DFT results

hydroxylated α-Al$_2$O$_3$(0001) surface with 15.3 bridging OH groups per nm², band of the rock of CH3 bonded to Si (mixed with the bend of OH bonded to two Al; the highest in wavenumber of 3 such; 2 modes per cell) at the reacting site before the step O-SiMe3* + Al2Me6 → O-Al2Me5* + SiMe4 (earlier: SiMe3(NMe2) binds at O-H and loses NMe2 as HNMe2), computational cell 1.4 nm² in area | r²SCAN+rVV10 (remark: such values missed their lab check in r2SCAN+rVV10) | lowest harmonic frequency in the band 840 cm-1 | position of the band's highest-lying mode in the harmonic approximation 852 cm-1
Bi at the Σ7 symmetric tilt GB with (321) boundary plane and [-111] rotation axis in fcc Cu, substitutional at the most open Cu site, one solute per 0.96 nm² | r²SCAN (remark: this method missed its lab check) | dopant or impurity segregation energy, bulk Cu substitutional site as zero (negative if trapped) -1.23 eV
amorphous phase of In-Ga-Zn-O with 2:1:1 cation stoichiometry, O atom (bonded to 2 In and 1 Ga; 3.21 Å from the defect) at interstitial H (charge -1; as H on metal; nearest metals In at 1.8 Å, In at 2.7 Å, Zn at 2.8 Å, Zn at 2.9 Å and Zn at 3.5 Å) | r²SCAN (remark: such values missed their lab check; a learned potential made the glass; usually not the lowest form at this charge) | ¹⁷O quadrupolar coupling constant C_Q 5.43 MHz | asymmetry parameter of the nuclear quadrupole interaction 0.75
GaN(0001)–HfO$_2$ interface structure, N dangling bond (backed by three Ga) (charge -1; 1.1 Å into the GaN from the interface at the N face (000-1) of GaN; nearest its centre are N at 0.0 Å, Ga at 1.8 Å and Ga at 1.9 Å) in a stack | PBEsol on HSE06 geometries (remark: atoms' shifts narrowly missed their lab check; one small model of the interface) | change in initial-state O 1s binding energy caused by the defect at one atom 3.6 Å from its centre -0.15 eV
2H-MoTe2 [P63/mmc], I on Te's site | HSE (remark: this method missed its lab check on levels) | emission FWHM at 300 K for hole capture in charge state 0 0.24 eV
amorphous ternary oxide containing gallium and zinc in a mole ratio of 5 to 1, O atom (bonded to 3 Ga and 1 Zn at 1.88 to 2.39 Å), defect-free, melt-quenched sample 5 | r²SCAN with semicore states (remark: such values missed their lab check; a learned potential made the glass) | ¹⁷O quadrupolar coupling constant C_Q 3.04 MHz
zinc blende InP [F-43m], P–P complex (PIn–PIn), charge 0, C1 symmetry, local vibrational mode: the 15th highest of 15 found about its light atoms, in a phonon gap | r²SCAN (remark: its lab check passed, but had no case like this; further local modes may be missing) | vibrational frequency in the harmonic approximation 184 cm-1
Pd on Ta's site in amorphous TaC, mean over sites | r²SCAN (remark: not checked against measurements; a learned potential made the glass; some hops end in hardly any well; sites were chosen for an easy hop of the host's atom) | jump barrier into an adjacent tantalum vacancy 0.87 eV
bare Mo(211) following nitrogen adsorption, 1.0 × 10¹⁴ cm⁻² N added, reaction N(g) → N(surface), periodic surface cell, 0.97 nm² in area | r²SCAN+rVV10 (remark: this method missed its lab check; r2SCAN+rVV10's magnetism here may be an artefact) | mean reaction energy between zero coverage and this coverage -6.33 eV
a Si dangling bond (backed by two Si and one O) near the interface of Al-doped HfO2/SiO2 on Si(001), 0.4 Å into the Si from interface 4, the lower (001) face of Si against SiO2, total charge 0, reaction: Si• + H2 → Si-H + H | RPBE (remark: one path at one site in one model; the released atom ends up bonded, not free; an end point may not be fully relaxed; the same calculation in HSE06 missed its lab check) | E$_{FS}$ relative to neutral DB + H$_2$(g) 0.39 eV
a-Ga$_2$O$_3$, Ga atom (bonded to 5 O; 3.36 Å from the defect) at an O vacancy with one H 2.6 Å away (charge -1; as H on metal; the missing O was bonded to 4 Ga; the metals nearest to the vacant site are Ga at 1.5 Å, Ga at 1.8 Å, Ga at 2.3 Å, Ga at 2.3 Å and Ga at 3.3 Å) | r²SCAN (remark: not checked against measurements; a learned potential made the glass; metals trap two of the electrons; without the cell's charged background, about 0.2 eV higher per unit of positive charge; with the core hole its sign may differ) | initial-state contribution to the Ga 1s binding energy shift from the average over Ga atoms in the defect-free film -0.09 eV | Ga 1s binding energy shift without final-state effects, relative to the same atom in the absence of the defect -0.10 eV
α-cristobalite SiO$_2$(101) surface with 4.9 single silanol groups per nm², band of the rock of CH3 bonded to C (the highest in wavenumber of 3 such; one mode per cell) at the reacting site after the step O-SiMe3* + AlMe2(OiPr) → O-AlMe(OiPr)* + SiMe4 (earlier: SiMe3(NMe2) binds at O-H and loses NMe2 as HNMe2), computational cell 1.6 nm² in area | GGA-PBEsol (remark: such values missed their lab check in r2SCAN+rVV10; the product may have lower forms) | vibrational frequency in the harmonic approximation 1151 cm-1
layered hexagonal (held flat) ZnO with Zr on 4.17% of the cation sites and compensating vacancies on 4.17% of the cation sites, stress-free, one quasi-random Zn44Zr2O48 cell | HSE06 on r²SCAN+rVV10 geometries (remark: not checked against measurements) | energy above the wurtzite phase 90.5 meV per formula unit
Nb [Im-3m], Pt solute substituting for Nb at the edge dislocation with Burgers vector 1/2⟨111⟩, b = 1/2⟨111⟩, line direction ⟨112⟩, slip plane (110), defect spacing of 8.0 Å along the line | RPBE on PBEsol geometries (remark: the same calculation in r2SCAN missed its lab check in other metals) | defect–dislocation interaction energy, with attraction counted as positive 0.08 eV
P42/nmc tetragonal HfO$_2$ containing 6.25% lanthanum and 6.25% niobium on the metal sites, in-plane lattice fixed to the polar phase's (001) plane at -2% biaxial strain, most stable orientation of this phase, one Hf$_{28}$La$_2$Nb$_2$O$_{64}$ special quasirandom structure | LDA (remark: the same calculation in r2SCAN+rVV10 missed its lab check; the tetragonal cell is distorted, and is tetragonal only on average) | ΔE vs. polar Pca21 film 17.6 meV per formula unit
rutile GeO$_2$ [P4$_2$/mnm], Sc at the Ge position (ScGe), net spin moment: 1 μB for charge 0, 0 μB for charge -1 | HISS (remark: such values missed their lab check) | vertical emission energy for radiative capture of an electron by the defect in charge state 0 2.64 eV | E$_{opt}$ (vertical), hole photoionization to the valence band from charge 0 2.40 eV
a Ga dangling bond (backed by two As and one O) with added NH2 near the interface of Al2O3 on cation-terminated In0.5Ga0.5As(001), 0.3 Å into the In0.5Ga0.5As from interface 2, the lower cation-terminated (001) face of In0.5Ga0.5As against Al2O3 | r²SCAN (remark: one site in one model; the passivant also bonds to other atoms; this method missed its lab check) | equilibrium N-H bond length, charge state 0 1.019 Å | harmonic N-H stretching-mode wavenumber (q = 0) 3448 cm-1 | anharmonic N–H stretching frequency, charge state 0 3293 cm-1 | harmonic N-D stretching-mode wavenumber in the 0 charge state 2519 cm-1 | N-D local vibrational mode (LVM) frequency with anharmonic correction, charge state 0 2436 cm-1
formation of the [Au(C$_2$H$_3$O$_2$)(OH)]⁻ anion by H⁺ release from aqueous [Au(C$_2$H$_3$O$_2$)(H$_2$O)], ligand, in any protonation state: acetate | PBE0-D3(BJ)/SMD//B3LYP-D4 with 12 explicit outer waters (remark: the same calculation in ωB97M-V/SMD missed its lab check; the method's mean absolute error on like measurements is 2.2 log units) | −log K$_a$ at 25 °C 5.5
initially unmodified, bare monoclinic WO$_3$(001) in which 3.7 O per square nanometre have each given way to 2 Br, periodic surface cell, 1.08 nm² in area | RPBE//r²SCAN+rVV10 | change in vacuum level on surface modification, aligned to the potential in the slab interior 0.02 eV
ZrHfO$_4$ [Cmmm], K at an interstitial site (K$_{i}$), at the chemical-potential limit giving the lowest formation energy, Δμ(K) = -0.03 eV (elemental reference) | r²SCAN with HSE06 band edges (remark: a lower state may be missing; the host itself is unstable; the chemical potentials are unsure; not checked against measurements) | formation energy at the VBM for charge state +1 0.81 eV | formation energy (E$_F$ = E$_g$/2) 3.46 eV
amorphous ternary oxide containing indium and zinc in a mole ratio of 1 to 2, Zn atom (bonded to 4 O; 2.54 Å from the defect) at interstitial H (charge -1; as a hydroxyl; nearest metals Zn at 2.2 Å, Zn at 2.4 Å, Zn at 2.5 Å, In at 2.7 Å and In at 2.7 Å) | r²SCAN (remark: such values missed their lab check; a learned potential made the glass; metals trap two of the electrons, and in HSE06 such forms are almost never as stable as charge +1; includes a lasting rearrangement of the glass) | ⁶⁷Zn quadrupole coupling constant (C_Q) 17.4 MHz | asymmetry parameter of the nuclear quadrupole interaction 0.23
SiH$_3$N(CH$_3$)$_2$* dissociation to SiH$_2$N(CH$_3$)$_2$* and H* on NiSi(010) with mixed Ni/Si termination (indexed with b < a < c) | optB88-vdW//rev-vdW-DF2 (remark: not checked against measurements) | reaction energy for separately adsorbed reactants and products -0.73 eV
substitutional chlorine impurity (Cl_O) in amorphous In-Ga-Zn-O of composition In:Ga:Zn = 10:1:1 | HSE (remark: a learned potential made the glass; not checked against measurements; the sites that gave a value needn't be typical; some of the neutral vacancies are shallow in r2SCAN, and may ionise in a larger cell) | standard deviation over sites of the Fermi level, counted upwards from the conduction band minimum, at which the ion takes two electrons and parts into a neutral O vacancy and a distant ion (charge +1) 0.68 eV
amorphous phase of In-Ga-Zn-O with 3:1:2 cation stoichiometry, 17 non-hydroxyl O atoms (those within 4 Å of the defect) at two interstitial H from a split H2 (charge 0; as one H on metal and a hydroxyl; the metals nearest to either H are Zn at 1.6 Å, Zn at 1.9 Å, Ga at 2.3 Å, Zn at 2.5 Å and In at 2.7 Å) | r²SCAN (remark: not checked against measurements; a learned potential made the glass; includes a lasting rearrangement of the glass) | initial-state contribution to the mean oxygen 1s binding-energy shift from the same atoms in the absence of the defect 0.03 eV